Simulation summary

When SnTiSi8C10 [Pm] is calculated with LDA, the mixing energy relative to SnSi4C5 and TiSi4C5 in the R3m structure is -12.39 meV/atom.